{"compound": "magnesium zinc beryllium telluride MgZnBeTe3", "space_group": "Cc", "method": "G₀W₀@r2SCAN (with r2SCAN's spin-orbit coupling added)", "calculated spin-orbit-corrected G0W0 minimum direct gap [eV]": 3.39, "lowest direct bandgap relative to the fundamental bandgap (one-shot GW with spin-orbit interaction) [eV]": 0.12}